Simulation summary

ωB97M-V/SMD//B3LYP-D4 gives the aqueous oxidation of the Ge-Ge bond of Ge(OGeH3)(GeH3)2-GeH3 (a cluster model of germanium under its native oxide) by peracetic acid (3 additional explicit water molecules, 1 M etchant, stepwise oxidation) (remark: this method missed its lab check; probably too high, as this functional overestimates saddles with a long O-O bond) an electronic energy of the second transition state relative to the separated reactants, Ge-O forms, Ge-Ge breaks, O-O breaks and H transfer of 44.6 kJ/mol. ωB97M-V/SMD//B3LYP-D4 gives wet-etch cleavage of the Hf–O bond of Hf(OH)3–OY(OH)2(H2O) (doped/mixed HfO2 cluster model) by HF2⁻(aq) (with 3 extra explicit water molecules and 1 M etchant, route where the new group first attaches to the metal) (remark: this method missed its lab check; includes the metal's uptake of water; the metal may hold too few waters; forms with a further bridge, which can be much lower, were left out) an Eel(TS2, Hf–F forming) − Eel(separated reactants) of -199.8 kJ/mol and a ΔE_elec (separated reactants → Int2, bond intact, new metal-bound group other than H2O) of -261.4 kJ/mol.